gas-phase reaction Rh(EtCp)(chd) → Rh(cyclo[CH2CHCHCHCHCH]) + cyclo[C(CH2CH3)CHCH2CHCH], chd: 1,3-cyclohexadiene by rev-vdW-DF2//PBE0-D3(BJ) (remark: not checked against measurements; a ground state's spin is unsure) => ΔHr(T = 298 K) 339.0 kJ mol⁻¹
hydroxylated m-HfO2(-111), OH_t = 2.3 nm⁻² and OH_br = 2.3 nm⁻² (t = terminal, br = bridging), reaction O-Hf(NEt2)3* + H2O → O-Hf(NEt2)2(OH)* + HNEt2 (co-reactant's ligand exchange; following O-H* + Hf(NEt2)4 → O-Hf(NEt2)3* + HNEt2; the grafted Hf is bonded to two O of the surface), 1.31 nm² supercell by ωB97M-V//r2SCAN+rVV10 (remark: not checked against measurements; includes a rearrangement after desorption) => energy needed to release the adsorbed product into the gas phase -0.72 eV
Pca2_1 Hf0.5Zr0.5O2 (011) slab in vacuum (8 cation layers), polar axis c, Hf and Zr in alternate planes, with 2 × (F⁻ added on the positive face and O replaced by F on the negative face) per 37 Å² cell, faces named by its polarization as cut by r2SCAN+rVV10 (remark: not checked against measurements; the film left that phase as it relaxed, and what it became depends on the search) => interlayer separation Δz between cation planes 1 and 2 (plane 1 at the positive polar surface) 1.518 Å, interlayer separation Δz between cation planes 2 and 3 (plane 1 at the positive polar surface) 1.855 Å, interlayer separation Δz between cation planes 3 and 4 (plane 1 at the positive polar surface) 1.703 Å, interlayer separation Δz between cation planes 4 and 5 (plane 1 at the positive polar surface) 1.712 Å, interlayer separation Δz between cation planes 5 and 6 (plane 1 at the positive polar surface) 1.703 Å, interlayer separation Δz between cation planes 6 and 7 (plane 1 at the positive polar surface) 1.854 Å
atomic Cl adsorbed on bare tetragonal SrTiO3(001), SrO-ended, coverage 0.83 per nm² by r2SCAN+rVV10 (remark: the real surface's reconstruction is left out) => shortest adsorbate–surface Cl–Sr distance 2.95 Å